Simulation summary

| Formula | Space group | Case | Theory | Remark | Result |
|---|---|---|---|---|---|
| amorphous Ga-Zn oxide (Ga:Zn = 1:2) | - | O atom (bonded to 2 Ga and 1 Zn at 1.83 to 1.88 Å), defect-free, quenched sample 5 | HSE06 on r2SCAN geometries | such values missed their lab check; a learned potential made the glass | ¹⁷O QCC (C_Q) 6.02 MHz |
| H-covered (0001) surface of InN | - | reaction GaCl(g) + H* → GaHCl* (insertion in a surface bond) at a surface In atom, 0.75 ML H coverage, 1.30 nm² surface cell | HSE06-D3(BJ)//r2SCAN+rVV10 | not checked against measurements | adsorption energy before reaction, E(adsorbed) − E(separated) -1.93 eV; energy of reaction, from isolated reactants to product -2.06 eV |
| fluorinated (110) surface of rutile GeO$_2$ bearing 5.6 terminal and 5.6 bridging F atoms per nm², following uptake of 3.7 HF molecules per nm² | - | 1.07 nm² supercell | HSE06//r2SCAN+rVV10 | a rebuilt layer, which a real surface needn't reach; sensitive to the slab's thickness | vacuum level shift relative to the unmodified surface, referenced to the electrostatic potential deep in the slab -0.33 eV |
| amorphous In-Zn oxide (In:Zn = 1:3) | - | Zn atom (neighbours O at 1.92, 2.02 and 2.03 Å; H at 1.64 Å; nearest metal Zn at 2.74 Å; 1.64 Å from the defect) at interstitial H (charge -1; as H on metal; nearest metals Zn at 1.6 Å, Zn at 1.7 Å, Zn at 2.7 Å, In at 2.9 Å and Zn at 3.2 Å) | LAK on r2SCAN geometries | such values missed their lab check; a learned potential made the glass; usually not the lowest form at this charge; includes a lasting rearrangement of the glass | ⁶⁷Zn quadrupole coupling constant (C_Q) 23.2 MHz; asymmetry parameter of the nuclear quadrupole interaction 0.62 |
| polar orthorhombic (Pca21) Hf0.25Zr0.75O2 with La on 6.25% of the cation sites and compensating vacancies on 1.56% of the O sites | - | stress-free, one quasi-random Zr23Hf7La2O63 cell, uniform polarization reversal through the tetragonal structure | r2SCAN | the same calculation in r2SCAN+rVV10 missed its lab check; real films switch at far lower fields | E$_c$ (intrinsic, max. path slope, forward) 8.0 MV/cm; ideal coercive field from the steepest point of the switching energy profile, backward 4.3 MV/cm |
| monoclinic ZrO2 | P21/c | Al on Zr's site next to N on O's site, charge -1, spin 1/2, on the O site with 3 Zr at a mean 2.09 Å, about C1 symmetry, nucleus: O with 3 Zr at 2.05 to 2.16 Å, 2.82 Å from the atom with the most spin | PBEsol on HSE06 geometries | this charge is never the stable one | isotropic ¹⁷O HFCC -9.46 MHz; ¹⁷O dipolar hyperfine coupling T (A∥ = a$_{iso}$ + 2T) -6.49 MHz; ¹⁷O quadrupole coupling constant 0.62 MHz; atomic spin population (Voronoi partitioning) 0.042 electrons |
| beta-Ga2O3 | C2/m | K on Ga's site, charge +1, spin 3/2, on the Ga site with 4 O at a mean 1.84 Å, about C1 symmetry, nucleus: O with 2 Ga at 1.98 to 1.99 Å and 1 K at 2.22 Å, with the most spin | r2SCAN on HSE06 geometries | a lower, rearranged state exists; in a test radical the isotropic part was over 25% off the all-electron value | isotropic ¹⁷O HFCC -33.6 MHz; ¹⁷O dipolar hyperfine coupling T (A∥ = a$_{iso}$ + 2T) -41.9 MHz |
| diamond cubic Si | Fd-3m | Se on Si's site next to interstitial Cl, net spin 0 μB at charge +1 and 1 μB at charge 0 | HISS | it has rearranged away from the named sites; depends on the cell's size | ΔQ (+1/0) 0.42 amu^½ Å; max. atomic displacement, +1/0 0.03 Å |
| amorphous In-Ga-Zn-O (In:Ga:Zn = 1:3:6) | - | O atom (neighbours Zn at 2.04 Å (which has 5 O), Zn at 2.07 Å (4 O), In at 2.08 Å (5 O), Zn at 2.15 Å (4 O); 2.41 Å from the defect) at an O vacancy (charge +2; the missing O was bonded to 1 In and 3 Zn; nearest metals Zn at 2.2 Å, Zn at 2.2 Å, Zn at 2.3 Å, In at 2.4 Å and Zn at 3.0 Å), broadened by 1 eV, energy scale aligned to the experimental peak of ZnO | r2SCAN with a full core hole | not checked against measurements; a learned potential made the glass; includes a lasting rearrangement of the glass | O K-edge XANES peak height (absolute cross section, peak 1 of 4) 1.14 Mb; absolute height of the 2nd of 4 peaks in the oxygen K-edge absorption spectrum 0.73 Mb; peak absorption cross section σ$_{peak}$ at the oxygen K edge (3rd peak out of 4) 0.61 Mb; σ$_{peak}$ (O K-edge, peak 4 of 4) 0.45 Mb |
| clean, distorted cubic TaN(100) surface | - | surface Ta atom (bonded to 5 N, and to F of the adsorbate; 0.6 Å below the adsorbate-free surface's top heavy atom; one of 3 alike) beside intact adsorbed WF6, adsorbed at a surface density of 0.65 × 10¹⁴ per cm² | r2SCAN+rVV10 | the thin slab distorts; the surface is metastable, as it has a lower form; a lower magnetic state wasn't used; a bond of the surface opens | d$_{min}$(Ta–N) 2.17 Å; longest Ta–N bond length 2.32 Å; Ta–F bond length to the adsorbate 2.13 Å |
| Ga-site Sn near the a-Al$_2$O$_3$/a-InGa$_3$Zn$_2$O$_8$ interface | - | 0.7 Å from interface 1 in a-InGa$_3$Zn$_2$O$_8$, coordinated by 4 O | r2SCAN | one site in one model; a metastable level in HSE06; the glass itself may hold the carrier; includes a wider rearrangement of the stack; not converged with the cell's size; the same calculation in HSE06 missed its lab check | (0/-1) charge transition level above the VBM of amorphous InGa$_3$Zn$_2$O$_8$ 1.43 eV |
| (001)-oriented anatase TiO$_2$ after surface hydroxylation (4.7 × 10¹⁴ terminal OH groups/cm²) | - | C atom (in C11H19O2Ti; bonded to 3 H and C; 4.4 Å above the adsorbate-free surface's top heavy atom; one of 3 alike) of the adsorbed product of the step O-Ti(C5Me5)(OMe)2* + H2O → O-Ti(C5Me5)(OH)(OMe)* + MeOH (earlier: Ti(C5Me5)(OMe)3 binds at O-H and loses OMe as MeOH), adsorbed at a surface density of 0.78 × 10¹⁴ per cm² | r2SCAN on r2SCAN+rVV10 geometries | the real surface's full reconstruction is left out; the product may have lower forms | Bader charge on C in the ground state 0.11 e; final-state partial charge on C from Bader analysis, including the charge of the core hole -1.11 e; adsorbate's uptake of Bader electrons in response to core ionisation (overstates the charge transfer) 0.16; spread of the C 1s initial-state shifts across like atoms (highest minus lowest) 0.16 eV |
| amorphous In-Ga-Zn-O (In:Ga:Zn = 2:1:2) | - | O atom (of those within 4 Å) whose 1s level changes most at an O vacancy (charge 0) | HSE06 ΔSCF on r2SCAN geometries | not checked against measurements; a learned potential made the glass; some sites may ionize in a larger cell; some sites include a lasting rearrangement of the glass | average O 1s BE shift for the 3 sites with 1 In and 2 Ga nearest neighbors (vs. the O mean in the defect-free film) 0.05 eV |
| adsorbed Mo(CO)6 on the hydroxylated (001) surface of monoclinic HfO2, with 7.6 bridging OH groups per nm² | - | adsorbed without dissociation, 0.95/nm² | RPA@PBEsol//r2SCAN+rVV10 | not checked against measurements | ΔE$_{ads}$ (negative means binding) -0.54 eV |
| an extra Be atom in hydrogenated amorphous silicon nitride (SiN:H) with 20% H | - | mean over cells' lowest sites | PBEsol on r2SCAN geometries | not checked against measurements; the glass is a bond-switching model; the guest binds to a flaw of the glass in some cells; this method may prefer other sites | ε(0/2+) − E$_v$ 0.96 eV |
| amorphous Ga-Zn oxide (Ga:Zn = 5:1) | - | O atom (bonded to 3 Ga; 2.52 Å from the defect) at an O vacancy (charge +2; the missing O was bonded to 3 Ga; nearest metals Ga at 2.0 Å, Ga at 2.1 Å, Ga at 2.7 Å, Ga at 2.9 Å and Ga at 3.3 Å) | r2SCAN | such values missed their lab check; a learned potential made the glass; includes a lasting rearrangement of the glass | ¹⁷O QCC (C_Q) 5.32 MHz; asymmetry parameter of the nuclear quadrupole interaction 0.55 |